{"formula": "α-cristobalite SiO₂(101) surface with 4.9 single silanol groups per nm²", "case": "Si atom (in Cl2Si; bonded to 2 Cl, and to 2 O of the surface) of the adsorbed product of the step O-H* + O-SiCl3* → (O)2SiCl2* + HCl (earlier: SiCl4 binds at O-H and loses Cl as HCl), coverage = 0.61/nm2", "xc": "HSE06 ΔSCF on r²SCAN+rVV10 geometries", "remark": "its lab check passed, but had no case like this; the product may have lower forms", "core-level Si 2p3/2 binding energy (from the vacuum level of the adsorbate-free surface, calibrated to one measured line) [eV]": 109.72, "core-level Si 2p3/2 binding-energy shift (relative to the substrate's own line) [eV]": 1.03}
{"formula": "bare m-ZrO₂(1̄11) surface", "case": "Si atom (in Cl3Si; bonded to 3 Cl, and to Zr of the surface) of the adsorbed product of the step SiCl3* → SiCl2* + Cl* (earlier: Si2Cl6 dissociates at its bond to SiCl3; SiCl3 = trichlorosilyl), coverage = 0.75/nm2", "xc": "r²SCAN ΔSCF on r²SCAN+rVV10 geometries", "remark": "its lab check passed, but had no case like this; the product may have lower forms", "core-level Si 2p3/2 binding energy (from the vacuum level of the adsorbate-free surface, calibrated to one measured line) [eV]": 106.39}
{"formula": "bare β-Si3N4(10-10)", "case": "surface Si atom (bonded to 3 N; 0.1 Å below the adsorbate-free surface's top heavy atom; one of 2 alike) beside reacted SiH4 (split into SiH3 (on N) and H (on Si)), coverage 0.76 per nm²", "xc": "r²SCAN ΔSCF on r²SCAN+rVV10 geometries", "remark": "its lab check passed, but had no case like this; other products may be lower", "core-level Si 2p3/2 binding energy (from the vacuum level of the adsorbate-free surface, calibrated to one measured line) [eV]": 108.43, "core-level Si 2p3/2 binding-energy shift (relative to the substrate's own line) [eV]": 1.04, "initial-state part of the Si 2p3/2 shift (relative to the substrate's own line) [eV]": 1.03, "final-state (screening) part of the Si 2p3/2 shift (relative to the substrate's own line) [eV]": 0.01}
{"formula": "bare m-HfO₂(1̄11) surface", "case": "Si atom (bonded to 3 H and Si, and to O of the surface) of intact adsorbed Si2H6, coverage = 0.76/nm2", "xc": "PBEsol ΔSCF on r²SCAN+rVV10 geometries", "remark": "its lab check passed, but had no case like this; at best metastable, as a reacted form is lower", "core-level Si 2p3/2 binding energy (from the vacuum level of the adsorbate-free surface, calibrated to one measured line) [eV]": 105.77}
{"formula": "clean 4H-SiC (112̄0)", "case": "surface Si atom (bonded to 3 C, and to C of the adsorbate; 0.1 Å above the adsorbate-free surface's top heavy atom) beside reacted GaMe3 (split into C2H6Ga (on C) and CH3 (on Si)), coverage = 0.93/nm2", "xc": "HSE06 ΔSCF on r²SCAN+rVV10 geometries", "remark": "its lab check passed, but had no case like this; other products may be lower", "core-level Si 2p3/2 binding energy (from the vacuum level of the adsorbate-free surface, calibrated to one measured line) [eV]": 105.16, "core-level Si 2p3/2 binding-energy shift (relative to the substrate's own line) [eV]": -0.40}
{"formula": "clean Si-Co-Si trilayer-terminated CoSi₂(111)", "case": "surface Si atom (bonded to 4 Co and 3 Si, and to Mo of the adsorbate; 1.5 Å below the adsorbate-free surface's top heavy atom) beside reacted MoOCl4 (split into Cl2MoO (on Co and Si), Cl (on Si) and Cl (on Co and Si)), coverage = 0.91/nm2", "xc": "RPBE ΔSCF on r²SCAN+rVV10 geometries", "remark": "its lab check passed, but had no case like this; other products may be lower", "core-level Si 2p3/2 binding energy (from the Fermi level, calibrated to one measured line) [eV]": 99.58, "core-level Si 2p3/2 binding-energy shift (relative to the substrate's own line) [eV]": 0.09}
{"formula": "hydroxylated α-Al₂O₃(0001) slab carrying 15.3 bridging OH groups per square nanometer of surface", "case": "Si atom (in a molecule with no bond to the surface; bonded to O and 3 C) of intact adsorbed SiMe3(OMe), coverage = 0.73/nm2", "xc": "PBEsol ΔSCF on r²SCAN+rVV10 geometries", "remark": "its lab check passed, but had no case like this", "core-level Si 2p3/2 binding energy (from the vacuum level of the adsorbate-free surface, calibrated to one measured line) [eV]": 105.72}
{"formula": "pristine GaN (101̄0) facet", "case": "Si atom (in H7NSi3; bonded to 3 H and N) of reacted trisilylamine (split into H7NSi3 (on N) and 2 × H (on Ga)), coverage = 1.01/nm2", "xc": "r²SCAN ΔSCF on r²SCAN+rVV10 geometries", "remark": "its lab check passed, but had no case like this; other products may be lower", "core-level Si 2p3/2 binding energy (from the vacuum level of the adsorbate-free surface, calibrated to one measured line) [eV]": 106.56}
{"formula": "bare Si(111), with adatoms and rest atoms (2×2)", "case": "surface Si atom (bonded to 3 Si, and to O of the adsorbate; 1.1 Å below the adsorbate-free surface's top heavy atom) beside reacted MoO2Cl2 (split into ClMoO2 (on Si) and Cl (on Si)), coverage = 0.65/nm2", "xc": "HSE06 ΔSCF on r²SCAN+rVV10 geometries", "remark": "its lab check passed, but had no case like this; the real surface's full reconstruction is left out; other products may be lower; less sure, as electrons probably drifted into a level that the hole pulls down", "core-level Si 2p3/2 binding energy (from the vacuum level of the adsorbate-free surface, calibrated to one measured line) [eV]": 104.84, "core-level Si 2p3/2 binding-energy shift (relative to the substrate's own line) [eV]": 0.74}
{"formula": "Al(111) (clean surface)", "case": "Si atom (in SiH3; bonded to 3 H, and to Al of the surface) of the adsorbed product of the step SiH4 → SiH3* + H*, coverage = 0.91/nm2", "xc": "RPBE ΔSCF on r²SCAN+rVV10 geometries", "remark": "its lab check passed, but had no case like this; the product may have lower forms", "core-level Si 2p3/2 binding energy (from the Fermi level, calibrated to one measured line) [eV]": 99.28}
{"formula": "clean (001) face of TiSi₂ in the C54 structure", "case": "surface Si atom (bonded to 2 Si and 3 Ti, and to O of the adsorbate; level with the adsorbate-free surface's top heavy atom) beside intact adsorbed HCHO, coverage = 0.64/nm2", "xc": "RPBE ΔSCF on r²SCAN+rVV10 geometries", "remark": "its lab check passed, but had no case like this; the thin slab distorts; the surface is metastable, as it has a lower form", "core-level Si 2p3/2 binding energy (from the Fermi level, calibrated to one measured line) [eV]": 99.83, "core-level Si 2p3/2 binding-energy shift (relative to the substrate's own line) [eV]": 0.75}
{"formula": "clean NiSi(010) slab (Miller indices referred to the Pnma cell with b shortest)", "case": "surface Si atom (bonded to 4 Ni and Si, and to Si of the adsorbate; 0.1 Å above the adsorbate-free surface's top heavy atom) beside intact adsorbed SiI4, coverage = 0.89/nm2", "xc": "PBEsol ΔSCF on r²SCAN+rVV10 geometries", "remark": "its lab check passed, but had no case like this; the thin slab distorts; the surface is metastable, as it has a lower form; partly dissociated, with a bond stretched by over 18%; at best metastable, as a reacted form is lower", "core-level Si 2p3/2 binding energy (from the Fermi level, calibrated to one measured line) [eV]": 99.57, "core-level Si 2p3/2 binding-energy shift (relative to the substrate's own line) [eV]": -0.19}